DFT results

[r2SCAN shifted to the HSE06 gap] orthorhombic SnMgSr2S5 (space group Cmc21, orthorhombic): theoretical onset above band gap = 0.20 eV, onset of direct absorption at 10 per μm = 3.29 eV, direct absorption at 589 nm = 1.7 per μm, efficiency of an ideal solar cell 0.5 μm thick by direct absorption = 23.4 %
[r2SCAN+rVV10 shifted to the HSE06 gap] Cs4Na2BiSb (space group P-6m2): theoretical onset above band gap = 0.32 eV, onset of direct absorption at 10 per μm = 1.74 eV, direct absorption at 589 nm = 30 per μm, efficiency of an ideal solar cell 0.5 μm thick by direct absorption = 21.2 %
[r2SCAN+U shifted to the HSE06 gap] monoclinic FeNi2Na3O6 (space group C2/m, monoclinic): theoretical onset above band gap = 0.18 eV, onset of direct absorption at 10 per μm = 3.41 eV, direct absorption at 589 nm = 0.00 per μm, efficiency of an ideal solar cell 0.5 μm thick by direct absorption = 15.0 %
[r2SCAN shifted to the HSE06 gap] rhombohedral Pu3NaRb2O12 (space group R-3m, rhombohedral): theoretical onset above band gap = 0.40 eV, onset of direct absorption at 10 per μm = 3.02 eV, direct absorption at 589 nm = 0.00 per μm, efficiency of an ideal solar cell 0.5 μm thick by direct absorption = 6.1 %
[r2SCAN shifted to the HSE06 gap] monoclinic Rb2Pt(H2O2)(CN)4 (space group C2/c, monoclinic): theoretical onset above band gap = 0.00 eV, onset of direct absorption at 10 per μm = 2.61 eV, direct absorption at 589 nm = 0.00 per μm, efficiency of an ideal solar cell 0.5 μm thick by direct absorption = 10.7 %
[r2SCAN+rVV10 shifted to the HSE06 gap] monoclinic SnBiNaS3 (space group P21/m, monoclinic): theoretical onset above band gap = 0.20 eV, onset of direct absorption at 10 per μm = 2.61 eV, direct absorption at 589 nm = 1.4 per μm, efficiency of an ideal solar cell 0.5 μm thick by direct absorption = 18.8 %
[r2SCAN+rVV10 shifted to the HSE06 gap] monoclinic SnHoRbTe3 (space group P21/m, monoclinic) (remark: 4f levels left out): theoretical onset above band gap = 0.12 eV, onset of direct absorption at 10 per μm = 1.77 eV, efficiency of an ideal solar cell 0.5 μm thick by direct absorption = 29.4 %
[r2SCAN+U shifted to the HSE06 gap] monoclinic VIn2F6 (space group P21/c, monoclinic): theoretical onset above band gap = 0.11 eV, onset of direct absorption at 10 per μm = 1.08 eV, direct absorption at 589 nm = 0.00 per μm, efficiency of an ideal solar cell 0.5 μm thick by direct absorption = 20.6 %
[r2SCAN+rVV10 shifted to the HSE06 gap] monoclinic PaKRb2Se4 (space group P2/m, monoclinic): theoretical onset above band gap = 0.39 eV, onset of direct absorption at 10 per μm = 3.21 eV, direct absorption at 589 nm = 0.00 per μm, efficiency of an ideal solar cell 0.5 μm thick by direct absorption = 8.6 %
[r2SCAN shifted to the HSE06 gap] tetragonal AmRb2O4 (space group I4/mmm, tetragonal): theoretical onset above band gap = 0.34 eV, onset of direct absorption at 10 per μm = 2.35 eV, direct absorption at 589 nm = 2.8 per μm, efficiency of an ideal solar cell 0.5 μm thick by direct absorption = 17.7 %
[r2SCAN shifted to the HSE06 gap] Ag3AuSe2 (space group R32): theoretical onset above band gap = 0.61 eV, onset of direct absorption at 10 per μm = 1.89 eV, direct absorption at 589 nm = 15 per μm, efficiency of an ideal solar cell 0.5 μm thick by direct absorption = 11.5 %
[r2SCAN+U shifted to the HSE06 gap] orthorhombic CrLiRb2O4 (space group Fddd, orthorhombic): theoretical onset above band gap = 0.03 eV, onset of direct absorption at 10 per μm = 4.42 eV, direct absorption at 589 nm = 0.00 per μm, efficiency of an ideal solar cell 0.5 μm thick by direct absorption = 3.5 %